Simulation summary

* O segregated to the Σ75 (3 -4 0)/(2 -11 10) asymmetric grain boundary (52.2°) in fcc Ir, most stable arrangement found, 3.61 solute atoms per nm²: LAK + Landauer transport (remark: the same calculation in r2SCAN missed its lab check on pure metals' clean boundaries; the solute changed the boundary's structure) change in specific resistance relative to the clean grain boundary 0.113 fΩ m², specific resistance (resistance × area) 0.729 fΩ m², average reflection probability R for electrons incident from the (3 -4 0) grain 59.5 %, average reflection probability R for electrons incident from the (2 -11 10) grain 58.8 %, ballistic Landauer conductance per unit area 0.8122 ×10¹⁵ S/m²